Calculated properties

- 4H-SiC, vanadium at the Si position neighboring H at an interstitial site, 4H polytype, charge +1, C1 but nearly Cs symmetry: HSE06 at r2SCAN's lattice hydrogen–carbon bond distance in the defect center 1.095 Å